Simulation summary

Ba₅Pt₂In (Fmmm, no. 69); r2SCAN+rVV10; density of states N(E) averaged over approximately E_F ± 0.4 eV: 0.703 states/eV per atom
Nb₂Cr (I4/mmm, no. 139), neutral hydrogen interstitial defect (Hᵢ), 27-atom cell; SOGGA; density of states N(E) averaged over approximately E_F ± 0.4 eV: 1.036 states/eV per atom